[r2SCAN+U] SrLaMnO4 (#107): magnetization = 0.49 T, P(E_F) = 100 %
[r2SCAN+rVV10] C10H13ClN4O (#9): average Bader charge of C = 0.53 e, average Bader charge of H = 0.10 e, average Bader charge of O = -1.21 e, average Bader charge of N = -1.30 e, average Bader charge of Cl = -0.24 e
[r2SCAN] Ca4Rh3H12 (Im-3m): mean imaginary dielectric constant ε₂ due to interband transitions at wavelengths of 800 to 2500 nm = 5.5
[r2SCAN] Ca2LaPd9 (#166): color coordinate L* = 80, a* coordinate in CIELAB color space = 0.00, b* (CIELAB color) = 2, chroma (C*_ab) = 2